Relaxed structures from a DFT study of these cases:
- Fe on Ga's site with added H near the interface of amorphous HfO2 on amorphous InGaZnO4
- Fe on Ga's site near the interface of amorphous HfO2 on amorphous InGaZnO4

They can include metastable forms and reference structures, such as a clean host or a free molecule. Learned potentials proposed many of the starting structures, and made any amorphous part.

A periodic cell (FeGa19Hf40In20O160Zn20, net moment 5 μB), relaxed in r2SCAN:
260
Lattice="11 0 0 0 11 0 0 0 26.3517" pbc="T T T"
O 7.848 1.058 0.065
O 6.033 8.405 0.113
In 1.714 9.323 0.227
O 4.369 5.711 0.435
O 5.169 0.093 0.459
Ga 0.857 4.35 0.712
O 3.424 8.273 0.666
In 9.51 2.175 0.886
O 10.364 5.606 0.884
Zn 5.231 2.03 1.002
O 0.202 7.97 1.12
O 7.608 9.787 1.539
Zn 6.968 7.51 1.595
O 7.165 5.434 1.706
In 4.832 9.574 1.816
O 0.734 10.303 1.842
In 1.867 1.054 1.899
In 9.682 9.578 1.854
O 0.741 2.855 1.978
O 1.835 5.377 1.979
Zn 7.26 0.607 2.082
O 3.646 2.163 2.192
Ga 8.984 5.52 2.231
In 3.631 6.613 2.199
O 8.774 7.465 2.305
O 6.606 2.427 2.375
Ga 0.644 6.779 2.472
O 9.252 0.857 2.638
O 9.211 3.67 2.64
O 5.351 7.757 2.787
O 3.188 10.457 2.82
Zn 2.94 3.787 2.882
Zn 6.191 4.217 2.937
O 1.978 7.832 3.135
O 5.826 10.863 3.402
O 4.495 4.898 3.471
O 10.45 5.938 3.638
Ga 1.606 9.626 3.566
Zn 4.213 0.946 3.709
In 0.091 3.851 3.785
Zn 8.141 2.466 3.864
O 10.324 9.298 3.919
O 1.207 0.633 4.09
In 9.116 7.613 4.514
In 10.175 0.377 4.592
O 1.983 4.006 4.57
O 7.667 5.992 4.556
In 5.795 7.188 4.752
Ga 6.81 10.386 4.85
O 6.755 3.309 5.032
O 3.682 6.855 4.959
O 7.283 8.663 4.996
O 8.146 0.692 5.214
O 10.161 2.637 5.176
O 3.732 1.729 5.396
O 2.062 9.459 5.426
In 3.632 4.835 5.533
Ga 7.256 4.829 5.934
In 2.004 0.622 6.084
Zn 5.421 2.179 6.057
Ga 2.997 8.045 6.13
O 5.962 0.098 6.344
O 5.639 5.647 6.346
O 9.904 7.528 6.471
O 10.932 10.744 6.501
O 4.738 8.513 6.755
Zn 0.376 8.817 6.771
Ga 10.616 3.04 6.919
Ga 7.727 0.978 7.074
O 0.089 4.757 7.342
O 8.325 4.917 7.441
O 1.807 7.455 7.385
O 3.248 4.508 7.535
Ga 9.793 6.078 7.545
Ga 4.843 10.191 7.506
O 0.97 1.911 7.585
O 6.483 2.275 7.68
Zn 5.519 7.01 7.749
O 3.101 10.749 7.721
O 9.193 2.148 7.76
O 8.448 10.568 8.023
Zn 1.718 5.635 8.079
In 10.376 0.382 8.47
O 7.086 7.342 8.833
O 0.613 9.548 8.839
In 7.834 3.417 8.978
Zn 1.992 2.252 9.123
O 5.688 10.533 9.08
Ga 4.162 4.5 9.199
O 4.522 6.402 9.27
O 10.325 6.642 9.277
In 7.584 9.239 9.292
Ga 2.396 9.987 9.287
Zn 5.513 1.513 9.388
O 3.879 2.646 9.475
O 6.043 4.341 9.868
O 2.37 5.45 10.037
Ga 10.96 8.288 10.043
O 3.722 8.942 10.002
O 2.149 0.458 10.325
O 7.243 1.877 10.285
O 10.005 0.842 10.463
O 9.196 3.932 10.489
In 6.356 6.308 10.53
Ga 3.211 7.18 10.499
O 9.345 8.929 10.61
Ga 9.698 5.672 10.738
O 1.317 2.789 10.889
O 1.464 7.935 11.061
Fe 5.005 10.136 11.12
O 6.853 9.595 11.24
In 8.196 0.394 11.411
O 5.13 1.04 11.484
O 8.198 6.373 11.544
Zn 0.593 0.55 11.559
In 3.272 1.916 11.561
Ga 1.682 4.46 11.556
Zn 6.392 2.816 11.862
O 0.057 5.312 11.892
O 4.657 6.799 11.863
O 3.503 4.016 11.98
In 9.712 3.094 12.369
In 8.668 8.413 12.591
O 0.369 9.957 12.636
O 4.339 9.573 12.76
O 7.873 1.987 12.931
Ga 4.47 5.241 12.854
O 6.139 4.393 13.031
Ga 1.099 8.32 12.964
O 10.815 1.578 13.2
O 2.683 1.027 13.343
O 8.411 10.447 13.261
O 2.065 6.708 13.445
O 10.439 7.473 13.369
Zn 5.494 8.24 13.424
O 1.294 3.939 13.529
Zn 7.737 5.667 13.562
O 7.176 7.52 13.674
O 9.427 4.541 13.891
Zn 10.32 10.732 14.031
Hf 0.259 5.679 14.071
Zn 3.277 10.332 14.17
Hf 1.458 2.166 14.429
O 4.277 5.507 14.675
Hf 7.546 0.897 14.752
O 1.898 8.855 14.754
O 5.726 2.236 15.105
Hf 3.002 7.116 15.281
O 4.728 8.194 15.261
Hf 5.662 4.208 15.387
O 7.361 5.131 15.516
O 0.741 0.328 15.555
O 9.061 10.876 15.624
O 8.549 2.353 15.744
O 2.943 2.638 15.822
O 1.667 5.62 15.828
O 10.216 6.007 15.841
O 6.137 10.812 15.753
O 0.178 2.848 15.899
Hf 9.18 4.29 16.144
O 3.433 10.694 16.08
Hf 4.54 1.272 16.523
Hf 10.135 1.211 16.679
Hf 1.309 9.716 16.721
Hf 5.793 9.043 16.763
O 7.491 8.097 16.912
O 2.386 7.842 17.14
O 10.786 8.265 17.112
O 5.416 4.309 17.327
Hf 1.778 3.382 17.426
Hf 0.572 6.403 17.413
O 10.859 4.341 17.639
O 8.282 4.681 17.898
O 5.046 7.402 17.889
O 10.491 10.602 17.913
O 5.838 1.475 18.05
Hf 9.028 8.806 18.122
Hf 6.71 6.136 18.183
O 9.31 2.011 18.349
O 3.459 2.318 18.267
O 2.265 10.257 18.343
O 1.013 1.915 18.488
O 2.089 5.168 18.538
O 5.103 9.909 18.547
O 7.949 10.433 18.616
Hf 3.522 8.506 19.018
Hf 5.203 3.231 19.152
O 8.085 7.232 19.187
Hf 9.785 3.837 19.297
O 10.564 6.135 19.299
Hf 9.611 0.459 19.683
Hf 2.526 0.854 19.658
O 5.802 5.322 19.711
O 1.643 7.791 19.696
Hf 6.278 0.249 19.765
O 9.952 8.885 19.991
O 6.821 2.533 20.169
O 4.53 1.279 20.367
Hf 1.362 5.782 20.357
O 8.577 4.833 20.51
O 0.473 0.201 20.608
O 2.959 9.945 20.619
O 0.413 4.03 20.673
O 4.239 7.608 20.664
O 9.637 2.262 20.799
O 4.144 3.837 20.785
Hf 9.24 6.745 20.889
O 8.065 0.203 20.974
Hf 0.766 9.14 21.04
O 2.24 2.015 21.353
O 5.954 9.921 21.456
Hf 4.65 5.724 21.597
Hf 7.544 3.55 21.743
O 0.141 7.024 21.748
Hf 0.354 2.261 21.874
O 7.876 7.836 21.868
O 2.523 5.93 21.977
Hf 4.103 2.339 22.308
O 6.491 5.202 22.285
Hf 4.149 9.23 22.255
Hf 7.862 9.785 22.416
O 2.051 8.69 22.602
O 10.045 9.564 22.567
O 3.998 0.232 22.834
O 6.14 2.433 22.869
O 8.935 5.627 22.852
O 5.063 7.386 23.094
O 4.127 4.293 23.207
O 8.685 2.9 23.293
O 0.582 0.827 23.445
Hf 1.509 6.958 23.444
O 0.387 3.417 23.514
Hf 7.234 6.715 23.556
O 8.489 0.112 24.031
O 7.229 8.756 24.131
O 3.236 2.128 24.286
Hf 9.658 4.437 24.363
Hf 10.377 10.426 24.373
O 3.938 9.272 24.508
O 6.097 0.309 24.556
Hf 7.273 2.007 24.589
O 0.076 6.029 24.603
O 2.934 6.341 24.7
Hf 4.1 0.25 24.862
O 5.877 5.837 24.885
O 0.587 8.637 24.883
Hf 1.177 2.072 24.996
Hf 3.98 4.351 25.172
O 8.476 6.341 25.258
Hf 4.566 7.421 25.309
O 8.213 3.61 25.645
O 5.546 3.061 25.724
Hf 7.245 10.031 25.793
O 10.77 0.816 25.918
O 10.725 3.35 25.92
Hf 10.137 7.283 25.87
O 9.28 9.257 25.914
O 2.241 3.693 26.006
O 2.358 0.395 26.106
Zn 6.821 4.837 26.26

A periodic cell (FeGa19Hf40In20O160Zn20, charge +1, net moment 4 μB), relaxed in HSE06:
260
Lattice="11 0 0 0 11 0 0 0 26.3517" pbc="T T T"
O 7.902 1.089 0.068
O 6.051 8.434 0.105
In 1.706 9.341 0.247
O 4.364 5.737 0.416
O 5.188 0.106 0.491
Ga 0.854 4.333 0.715
O 3.425 8.302 0.652
In 9.584 2.114 0.918
O 10.392 5.615 0.872
Zn 5.215 2.04 1
O 0.186 7.978 1.131
O 7.673 9.801 1.515
O 7.185 5.423 1.645
Zn 6.961 7.478 1.559
In 4.843 9.573 1.812
In 1.885 1.043 1.919
In 9.698 9.507 1.879
O 0.734 10.3 1.877
O 0.739 2.832 1.985
O 1.837 5.366 1.984
Zn 7.257 0.599 2.082
In 3.613 6.628 2.148
O 3.635 2.169 2.221
Ga 8.998 5.51 2.201
O 8.752 7.436 2.327
O 6.564 2.417 2.41
Ga 0.643 6.77 2.472
O 9.229 3.679 2.621
O 9.219 0.92 2.712
Zn 6.166 4.236 2.832
O 5.335 7.741 2.756
O 3.209 10.455 2.822
Zn 2.961 3.809 2.906
O 1.984 7.828 3.12
O 5.858 10.824 3.438
O 4.518 4.935 3.482
O 10.458 5.926 3.633
Ga 1.655 9.623 3.578
Zn 4.253 0.942 3.706
Zn 8.141 2.468 3.824
In 0.092 3.845 3.787
O 10.245 9.277 3.943
O 1.204 0.589 4.117
O 7.639 5.927 4.528
In 9.068 7.574 4.522
In 10.167 0.351 4.603
O 1.988 4.009 4.588
In 5.766 7.088 4.688
Ga 6.803 10.318 4.905
O 3.674 6.846 5.009
O 7.215 8.575 5.019
O 6.821 3.19 5.113
O 10.194 2.635 5.191
O 8.159 0.577 5.294
O 3.747 1.669 5.417
O 2.066 9.435 5.444
In 3.604 4.842 5.57
Ga 7.247 4.771 5.906
In 2.011 0.602 6.092
Zn 5.436 2.121 6.075
Ga 2.989 8.031 6.179
O 5.622 5.57 6.32
O 5.97 0.02 6.43
O 9.871 7.484 6.471
O 10.937 10.717 6.511
Zn 0.345 8.775 6.748
Ga 10.611 3.038 6.935
O 4.695 8.469 6.851
Ga 7.722 0.95 7.102
O 0.042 4.745 7.448
O 8.304 4.877 7.423
O 1.765 7.432 7.396
O 0.974 1.907 7.594
O 3.259 4.522 7.594
Ga 9.733 6.075 7.593
Ga 4.832 10.131 7.571
O 6.446 2.209 7.747
Zn 5.547 6.935 7.723
O 9.171 2.151 7.77
O 3.111 10.749 7.756
Zn 1.703 5.617 8.097
O 8.407 10.6 8.158
In 10.372 0.373 8.432
O 7.177 7.258 8.704
In 7.796 3.436 8.941
O 0.556 9.532 8.865
Zn 1.982 2.28 9.152
O 5.68 10.401 9.202
Ga 4.17 4.547 9.273
O 4.514 6.44 9.299
O 10.224 6.654 9.341
In 7.589 9.141 9.292
Ga 2.321 10.006 9.281
Zn 5.477 1.482 9.424
O 3.894 2.692 9.571
O 6.082 4.463 9.996
O 3.595 8.915 10.007
O 2.387 5.428 10.12
Ga 10.881 8.305 10.077
O 2.109 0.482 10.307
O 7.133 1.955 10.328
O 10.076 0.919 10.387
In 6.325 6.551 10.549
Ga 3.151 7.154 10.548
O 8.96 3.958 10.646
O 9.257 8.992 10.628
Ga 9.589 5.682 10.796
O 1.332 2.802 10.93
Fe 4.972 9.932 11.009
O 1.379 7.905 11.086
O 6.416 8.745 11.068
O 4.964 0.679 11.292
In 8.336 0.69 11.386
Zn 0.599 0.568 11.555
In 3.294 1.888 11.569
Ga 1.682 4.451 11.635
O 8.155 6.451 11.622
Zn 6.825 3.39 11.72
O 10.973 5.224 11.909
O 4.543 6.778 11.926
O 3.468 3.948 12.146
In 9.894 3.245 12.494
O 0.202 9.912 12.55
In 8.633 8.47 12.602
O 4.375 9.569 12.612
O 7.969 2.184 12.904
Ga 4.455 5.229 12.904
Ga 1.03 8.314 12.962
O 8.003 10.508 12.994
O 6.181 4.552 13.146
O 10.812 1.553 13.175
O 2.674 1.008 13.328
Zn 5.517 8.188 13.35
O 2.002 6.684 13.445
O 10.386 7.476 13.395
O 1.15 3.907 13.58
Zn 7.762 5.816 13.735
O 7.233 7.654 13.829
O 9.387 4.612 13.999
Zn 10.339 10.738 13.995
Hf 0.221 5.717 14.149
Zn 3.305 10.318 14.144
Hf 1.454 2.123 14.476
Hf 7.438 0.976 14.626
O 4.262 5.527 14.727
O 1.898 8.891 14.656
O 5.672 2.269 15.07
Hf 2.992 7.143 15.246
O 4.684 8.286 15.155
Hf 5.674 4.241 15.409
O 8.99 10.9 15.369
O 0.693 0.321 15.502
O 8.451 2.365 15.721
O 7.343 5.212 15.676
O 6.104 10.847 15.709
O 2.896 2.628 15.84
O 1.641 5.676 15.816
O 0.122 2.789 15.928
O 10.194 6.018 15.92
O 3.385 10.734 16.047
Hf 9.181 4.276 16.207
Hf 4.546 1.271 16.529
Hf 10.017 1.171 16.578
Hf 5.817 9.031 16.704
Hf 1.323 9.746 16.721
O 7.507 8.089 16.913
O 2.405 7.888 17.09
O 10.815 8.271 17.115
O 5.391 4.272 17.332
Hf 0.596 6.416 17.442
Hf 1.776 3.358 17.482
O 10.885 4.338 17.645
O 5.067 7.395 17.801
O 10.511 10.613 17.8
O 5.865 1.471 18.038
O 8.303 4.628 17.96
Hf 6.75 6.114 18.142
Hf 9.044 8.77 18.122
O 9.349 1.984 18.293
O 3.485 2.284 18.253
O 2.272 10.277 18.338
O 2.104 5.159 18.537
O 5.134 9.903 18.476
O 7.995 10.428 18.554
O 1.048 1.99 18.655
Hf 3.562 8.509 18.994
Hf 5.23 3.213 19.156
O 8.127 7.199 19.18
Hf 9.842 3.773 19.306
O 10.592 6.139 19.309
Hf 9.688 0.411 19.641
Hf 6.329 0.249 19.734
Hf 2.572 0.852 19.683
O 5.84 5.306 19.679
O 1.676 7.779 19.656
O 9.992 8.983 19.95
O 6.851 2.514 20.171
O 4.572 1.278 20.36
Hf 1.384 5.778 20.363
O 8.643 4.776 20.528
O 0.545 0.17 20.604
O 4.279 7.595 20.621
O 3.021 9.926 20.59
O 9.731 2.192 20.739
O 0.431 4.044 20.718
O 4.187 3.833 20.789
O 8.117 0.175 20.915
Hf 9.258 6.685 20.899
Hf 0.808 9.126 21.014
O 2.286 2.005 21.381
O 5.997 9.925 21.421
Hf 4.674 5.73 21.583
Hf 7.53 3.563 21.74
O 0.168 7.038 21.725
Hf 0.395 2.241 21.872
O 7.925 7.834 21.854
O 2.552 5.945 21.969
Hf 4.196 9.239 22.238
Hf 4.137 2.34 22.321
O 6.511 5.227 22.273
Hf 7.911 9.782 22.383
O 2.086 8.697 22.58
O 10.073 9.563 22.565
O 4.053 0.236 22.839
O 8.95 5.636 22.843
O 6.174 2.442 22.89
O 5.084 7.403 23.067
O 8.742 2.884 23.214
O 4.147 4.291 23.205
Hf 1.541 6.975 23.433
O 0.607 0.824 23.453
O 0.417 3.397 23.523
Hf 7.254 6.74 23.551
O 8.515 0.124 24.016
O 7.247 8.782 24.102
O 3.256 2.118 24.297
Hf 9.697 4.421 24.316
Hf 10.405 10.417 24.365
O 3.973 9.282 24.487
O 6.124 0.332 24.596
Hf 7.349 1.99 24.556
O 0.102 6.03 24.571
O 2.957 6.359 24.685
Hf 4.13 0.248 24.87
O 5.89 5.879 24.874
O 0.628 8.641 24.889
Hf 1.2 2.066 25
Hf 3.977 4.369 25.167
O 8.503 6.387 25.235
Hf 4.581 7.445 25.295
O 8.207 3.642 25.519
O 5.534 3.112 25.762
Hf 10.168 7.279 25.842
Hf 7.292 10.038 25.783
O 10.811 0.793 25.924
O 10.714 3.33 25.929
O 9.31 9.249 25.88
O 2.237 3.702 26
O 2.387 0.385 26.129
Zn 6.819 4.808 26.204

A periodic cell (FeGa19Hf40In20O160Zn20, net moment 5 μB), relaxed in HSE06:
260
Lattice="11 0 0 0 11 0 0 0 26.3517" pbc="T T T"
O 7.895 1.077 0.059
O 6.055 8.421 0.11
In 1.716 9.328 0.242
O 4.362 5.735 0.427
O 5.188 0.098 0.479
Ga 0.862 4.336 0.716
O 3.43 8.29 0.661
In 9.566 2.131 0.907
O 10.391 5.612 0.877
Zn 5.228 2.036 1.006
O 0.192 7.978 1.124
O 7.668 9.795 1.513
Zn 6.968 7.481 1.582
O 7.185 5.417 1.68
In 4.844 9.569 1.809
In 1.886 1.04 1.913
In 9.702 9.534 1.869
O 0.743 10.299 1.859
O 0.759 2.84 1.987
O 1.842 5.37 1.978
Zn 7.269 0.602 2.064
O 3.643 2.155 2.207
Ga 9.001 5.511 2.213
In 3.631 6.613 2.188
O 8.772 7.446 2.313
O 6.601 2.419 2.384
Ga 0.647 6.769 2.461
O 9.238 3.672 2.63
O 9.251 0.89 2.673
O 5.349 7.75 2.773
O 3.209 10.446 2.818
Zn 2.954 3.787 2.899
Zn 6.195 4.22 2.916
O 1.982 7.828 3.111
O 5.859 10.84 3.4
O 4.503 4.904 3.467
O 10.462 5.929 3.628
Ga 1.643 9.619 3.568
Zn 4.245 0.933 3.706
Zn 8.156 2.454 3.841
In 0.103 3.851 3.788
O 10.284 9.291 3.927
O 1.222 0.603 4.099
O 7.653 5.983 4.536
In 9.101 7.595 4.515
In 10.192 0.367 4.596
O 1.992 4.018 4.583
In 5.786 7.175 4.735
Ga 6.837 10.372 4.855
O 6.785 3.27 5.041
O 3.682 6.85 4.955
O 7.27 8.638 4.986
O 8.175 0.655 5.245
O 10.213 2.638 5.189
O 3.75 1.693 5.4
O 2.065 9.435 5.425
In 3.625 4.851 5.546
Ga 7.254 4.813 5.9
In 2.023 0.611 6.085
Zn 5.439 2.152 6.069
Ga 3.003 8.03 6.138
O 5.979 0.076 6.343
O 5.633 5.615 6.307
O 9.907 7.493 6.458
O 10.96 10.735 6.494
O 4.743 8.478 6.744
Zn 0.375 8.785 6.756
Ga 10.64 3.039 6.938
Ga 7.739 0.967 7.092
O 0.068 4.754 7.423
O 8.325 4.89 7.403
O 1.806 7.423 7.371
Ga 4.873 10.147 7.492
O 1.003 1.911 7.596
O 3.29 4.513 7.562
Ga 9.761 6.082 7.579
O 6.478 2.241 7.71
Zn 5.544 6.963 7.731
O 3.131 10.716 7.704
O 9.199 2.158 7.762
Zn 1.737 5.607 8.086
O 8.45 10.586 8.081
In 10.391 0.373 8.429
O 7.174 7.284 8.698
O 0.587 9.526 8.832
In 7.811 3.451 8.932
O 5.741 10.415 9.065
Zn 2.033 2.242 9.159
Ga 4.199 4.528 9.252
O 4.517 6.418 9.271
O 10.244 6.66 9.322
In 7.561 9.188 9.272
Ga 2.363 9.988 9.251
Zn 5.508 1.404 9.457
O 3.935 2.684 9.543
O 6.109 4.464 10.01
O 3.611 8.879 9.979
O 2.386 5.4 10.099
Ga 10.895 8.317 10.06
O 2.169 0.46 10.283
O 7.195 1.946 10.282
O 10.108 0.896 10.39
Ga 3.145 7.132 10.536
O 9.04 3.949 10.587
In 6.327 6.584 10.552
O 9.278 9.01 10.595
Ga 9.624 5.68 10.774
O 1.366 2.75 10.943
O 1.376 7.891 11.075
O 6.52 8.758 11.101
Fe 4.923 9.865 11.097
O 5.051 0.722 11.339
In 8.352 0.678 11.375
Zn 0.658 0.613 11.558
In 3.377 1.865 11.58
Ga 1.691 4.411 11.625
O 8.171 6.408 11.609
Zn 6.738 3.329 11.702
O 10.994 5.215 11.904
O 4.537 6.751 11.879
O 3.474 3.939 12.145
In 9.848 3.251 12.474
In 8.553 8.438 12.521
O 0.298 9.962 12.573
O 4.23 9.461 12.784
O 7.923 2.175 12.892
Ga 4.449 5.238 12.893
Ga 1.03 8.326 12.956
O 8.103 10.509 13.011
O 6.163 4.524 13.149
O 10.763 1.573 13.184
O 2.628 1.032 13.321
O 10.369 7.488 13.348
O 1.997 6.711 13.454
Zn 5.496 8.259 13.48
O 1.154 3.921 13.591
Zn 7.741 5.795 13.708
O 7.203 7.629 13.815
Zn 10.258 10.726 13.943
O 9.381 4.615 13.987
Hf 0.217 5.734 14.124
Zn 3.238 10.334 14.157
Hf 1.414 2.128 14.466
Hf 7.416 0.98 14.63
O 4.249 5.53 14.719
O 1.835 8.864 14.745
O 5.648 2.269 15.083
Hf 2.975 7.152 15.271
O 4.703 8.222 15.316
Hf 5.659 4.247 15.404
O 8.955 10.898 15.388
O 0.657 0.324 15.513
O 8.428 2.366 15.716
O 7.338 5.198 15.663
O 6.082 10.841 15.722
O 2.864 2.621 15.847
O 1.637 5.676 15.824
O 0.086 2.799 15.935
O 10.194 6.018 15.908
O 3.339 10.748 16.062
Hf 9.178 4.279 16.193
Hf 4.516 1.27 16.529
Hf 9.994 1.163 16.571
Hf 1.302 9.745 16.718
Hf 5.832 9.045 16.774
O 7.507 8.056 16.936
O 2.394 7.867 17.139
O 10.799 8.265 17.134
O 5.385 4.294 17.34
Hf 0.588 6.414 17.44
Hf 1.756 3.355 17.48
O 10.875 4.345 17.652
O 10.477 10.61 17.811
O 5.088 7.417 17.909
O 5.843 1.478 18.043
O 8.302 4.628 17.957
Hf 9.037 8.76 18.138
Hf 6.739 6.116 18.162
O 9.329 1.979 18.299
O 3.467 2.29 18.26
O 2.249 10.268 18.355
O 2.094 5.153 18.548
O 5.098 9.929 18.515
O 7.956 10.407 18.559
O 1.03 1.988 18.661
Hf 3.539 8.511 19.015
Hf 5.213 3.219 19.154
O 8.12 7.194 19.206
Hf 9.822 3.77 19.301
O 10.583 6.143 19.32
Hf 9.671 0.41 19.643
Hf 6.308 0.257 19.745
Hf 2.554 0.848 19.683
O 5.833 5.298 19.703
O 1.664 7.779 19.692
O 9.98 8.988 19.965
O 6.832 2.511 20.174
O 4.552 1.278 20.37
Hf 1.371 5.774 20.368
O 8.63 4.771 20.534
O 0.524 0.178 20.613
O 2.995 9.929 20.614
O 9.707 2.193 20.748
O 0.412 4.041 20.722
O 4.257 7.602 20.659
O 4.17 3.833 20.794
O 8.103 0.173 20.919
Hf 9.251 6.677 20.912
Hf 0.795 9.13 21.035
O 2.27 2.005 21.385
O 5.987 9.925 21.439
Hf 4.664 5.726 21.593
Hf 7.517 3.558 21.742
O 0.155 7.033 21.743
Hf 0.379 2.24 21.869
O 7.918 7.83 21.867
O 2.539 5.933 21.978
Hf 4.184 9.229 22.25
Hf 4.122 2.336 22.321
O 6.503 5.221 22.285
Hf 7.9 9.78 22.387
O 2.077 8.691 22.598
O 10.07 9.56 22.571
O 4.038 0.231 22.844
O 6.157 2.436 22.889
O 8.941 5.632 22.854
O 5.084 7.394 23.087
O 8.714 2.893 23.234
O 4.141 4.29 23.211
Hf 1.532 6.966 23.441
O 0.6 0.822 23.453
O 0.398 3.393 23.524
Hf 7.244 6.734 23.561
O 8.508 0.12 24.014
O 7.245 8.775 24.109
O 3.25 2.116 24.297
Hf 9.685 4.422 24.332
Hf 10.397 10.418 24.37
O 3.968 9.275 24.499
O 6.119 0.324 24.586
Hf 7.323 1.996 24.567
O 0.092 6.026 24.583
O 2.953 6.351 24.692
Hf 4.123 0.245 24.87
O 5.887 5.86 24.889
O 0.619 8.637 24.892
Hf 1.195 2.066 24.998
Hf 3.983 4.367 25.173
O 8.495 6.373 25.247
Hf 4.577 7.434 25.313
O 8.212 3.629 25.559
O 5.542 3.095 25.752
Hf 7.281 10.033 25.783
O 10.801 0.801 25.921
O 10.72 3.336 25.933
Hf 10.159 7.28 25.852
O 9.305 9.25 25.883
O 2.24 3.7 25.996
O 2.379 0.38 26.121
Zn 6.822 4.809 26.238
